Computed values

O-transfer step from adsorbed HCOOH to the Rh(111) surface, HCOOH* → CHOH* + O*; RPBE//rev-vdW-DF2; energy barrier for the surface reaction from the adsorbed initial state 1.30 eV; ETS − E(gas-phase reactant) 1.21 eV
splitting of adsorbed H2 into 2 adsorbed hydrogen atoms on the ruthenium (0001) surface bearing 2.5 acetylacetonate groups per square nanometer, 1.59 nm² cell, acac: acetylacetonate; rev-vdW-DF2 (remark: this method missed its lab check on clean surfaces' barriers); energy barrier for the surface reaction from the adsorbed initial state 0.01 eV; reverse activation barrier from the separately adsorbed products 0.78 eV; ETS − E(gas-phase reactant) -0.47 eV
Si2H6(ads) → 2 SiH3(ads) on Mo(110) with 3.6 preadsorbed Br atoms per nm², supercell area of 1.12 nm²; rev-vdW-DF2 (remark: this method missed its lab check on clean surfaces' barriers; it may split as it lands; only an estimate, as no saddle converged; further bonds break past the saddle; the top lies below the separated reactants or products); energy barrier for the surface reaction from the adsorbed initial state -0.07 eV
the reaction C2* → 2 C* on N-terminated ε-TaN(10-11); r2SCAN+rVV10//rev-vdW-DF2 (remark: the same calculation in rev-vdW-DF2 missed its lab check; a much lower path may exist); energy barrier for the surface reaction from the adsorbed initial state 3.61 eV